First-principles data

bare monoclinic HfO2(001), surface Hf atom (bonded to 5 O, and to F of the adsorbate; 1.4 Å below the adsorbate-free surface's top heavy atom) beside intact adsorbed CHF3, coverage 0.95 per nm²; PBEsol ΔSCF on r²SCAN+rVV10 geometries (remark: its lab check passed, but had no case like this; the surface is metastable, as it has a lower form; a bond of the surface opens; less sure for a transition metal in a compound); hafnium 4f7/2 core-electron binding energy shift (ΔCEBE) from the same level in the substrate: 0.29 eV